First-principles data

crystal & symmetry & functional & result \\
\hline
Ca3Mg2Si2B12 & I4/mmm, #139 & r2SCAN & net spin moment 0.0 μB per atom \\
Re3Se4Br & P-1, #2 & HSE06 & calculated smallest direct band-gap energy Eg,dir 1.81 eV \\